Calculated properties

| Crystal | Symmetry | Case | Theory | Remark | Result | expt. |
|---|---|---|---|---|---|---|
| YCaPS | R3m | - | PET-OMAD-S (machine-learned potential) | without LO-TO splitting | highest zone-center phonon 297 cm⁻¹ | - |
| Ir2Si | P-62m | at the lattice parameters of Pt2Si | PET-OMat-S (machine-learned potential) | without LO-TO splitting | highest zone-center phonon 361 cm⁻¹ | - |
| Ag8AuCu3 | C2/m | - | r2SCAN+D3(BJ)+SOC | - | formation energy 0.07 eV per atom | - |
| Rb2FrI2Br | Cm | - | HSE06 | - | theoretical band gap 4.65 eV | - |
| Y2GeC | R-3m | - | PBEsol | - | elastic constant C13 46.52 GPa; elastic constant C33 147.7 GPa; elastic constant C44 54.81 GPa; Poisson's ratio (Hill average) 0.246; longitudinal speed of sound in a polycrystal 5.368 km/s; transverse speed of sound in a polycrystal 3.117 km/s | - |
| IrCdNaH6 | F-43m | - | PET-MAD-S 1.6 (machine-learned potential) | - | lowest optical phonon at the zone centre (negative if imaginary) 76.10 cm⁻¹ | - |
| half-Heusler NbIrGe | F-43m | - | PET-OMat-S (machine-learned potential) | without LO-TO splitting | highest zone-center phonon 219 cm⁻¹ | - |
| ZnGaScO4 | R3m | +1.5% biaxial strain parallel to (0001), zero out-of-plane strain | r2SCAN | - | static dielectric constant 15.9 | - |
| Zn3Pd2Zr | P4mm | - | PET-MAD-S 1.6 (machine-learned potential) | - | volume 15.5 Å³ per atom | - |
| BaK2HfSe3S | P1 | - | MACE-MPA-0 (machine-learned potential) | - | lowest optical phonon at the zone centre (negative if imaginary) 34.45 cm⁻¹ | - |
| Zn2CdMgTe3Se | Cm | - | r2SCAN | - | static dielectric constant 9.7 | - |
| CaCdGa3 | F222 | - | HSE06 | - | density of states within about 0.4 eV of the Fermi level 0.197 states/eV per atom | - |
| PbZnCuAgSe4 | I-4 | - | PBEsol | - | lowest optical phonon at the zone centre (negative if imaginary) 42.24 cm⁻¹ | - |
| Ta2W4Mo | R-3m | - | r2SCAN | - | resistivity from phonons at 300 K (in the basal plane) 4.685 μΩ cm; resistivity from phonons at 300 K (along c) 6.152 μΩ cm; electron-phonon coupling constant λ 0.188; electrons' mean free path at 300 K 23.02 nm | - |
| NiNb2 | I4/mcm | ε_biax = +0.8% in the (100) plane | PBEsol | without LO-TO splitting | highest zone-center phonon 306 cm⁻¹ | - |
| Al5As4Sb | R3m | - | LDA | - | theoretical band gap 0.69 eV | - |
| InIrTiMg | F-43m | - | r2SCAN | - | lowest optical phonon at the zone centre (negative if imaginary) 140.6 cm⁻¹ | - |
| ZrWS2Se2 | P3m1 | - | rVV10 | - | elastic constant C33 52.75 GPa; elastic constant C44 7.28 GPa; Poisson's ratio (Hill average) 0.310 | - |
| Hg3GaNi2Co2 | Fmmm | - | rev-vdW-DF2 | doubtful: it includes the strain energy of another functional's geometry | energy of mixing from CoNiGa2 and CoNiHg2 in the P4/mmm structure 49.80 meV/atom | - |
| PdMoTa2 | Fm-3m | at the lattice parameters of Hf2MoPd | PBEsol | - | density of states within about 0.2 eV of the Fermi level 1.076 states/eV per atom; mean Fermi velocity 3.397 10⁵ m/s; Drude plasma energy (mean over directions) 5.391 eV; resistivity times mean free path, ρλ (mean over directions) 7.040 10⁻¹⁶ Ω m² | - |
| beta-tungsten(VI) oxide | Pbcn | +1% [100] uniaxial strain, lateral dimensions fixed | r2SCAN | - | theoretical smallest direct gap 1.955 eV | unstrained WO3 (P21/c): smallest direct gap 3.5 eV (direct optical gap, photoelectrochemical) |
| BaAg2MoS4 | I222 | - | MACE-MPA-0 (machine-learned potential) | not the ground state; doubtful: it relaxed to a cell whose proportions differ from the given one's by over 8% | volume 24.8 Å³ per atom | - |
| AuCa2O2Cl | R-3m | - | PBEsol | - | lowest optical phonon at the zone centre (negative if imaginary) 75.90 cm⁻¹; mean electronic relative permittivity 4.232; mean lattice thermal conductivity at 300 K 4.042 W/(m K); lattice thermal conductivity across the c axis at 300 K 4.574 W/(m K); lattice thermal conductivity along the c axis at 300 K 2.978 W/(m K); mean lattice thermal conductivity at 300 K with a single isotope of each element 4.082 W/(m K) | - |
| Sc4CdC2S | P-6m2 | at the lattice parameters of MgSc4C2S | PBEsol | - | mean distance to the nearest neighbour 2.460 Å; mean distance from the Cd site to its 12 nearest neighbours 3.386 Å | - |